Simulation summary

compound, space group, system, functional, surface energy [J/m2]
Sc3Ni2In3 (0001) surface, P-62m, spin polarization neglected, r2SCAN, 1.45
KCdAuSe2 (1 3 1) surface, Cmme, -, r²SCAN+rVV10, 0.37